Computed values

Formula  Space group  Case  Method  Result
Ni2PdCo  C2/m, #12  -  PBEsol  mean atomic volume 12 Å^3/atom
ordered Ga0.5Al0.5Sb  Cm, #8  uniaxial [010] strain of -1.5%  HSE06@PBE  theoretical direct gap Eg,dir 1.205 eV